Simulation summary

Calculations on Lu-substituted m-phase Hf$_{0.5}$Zr$_{0.5}$O$_{2}$ (P21/c) with a Lu cation fraction of 6.25% and a compensating O-vacancy fraction of 1.56% (coherent with the (111) plane of the polar phase at 0% biaxial strain, in its own most stable orientation, one SQS supercell (Hf$_{15}$Zr$_{15}$Lu$_{2}$O$_{63}$)) with r²SCAN (remark: not checked against measurements; the monoclinic phase is strongly distorted) yield an energy difference from the polar Pca2_1 film, E − E$_{film}$(Pca2_1) of 23.6 meV per formula unit.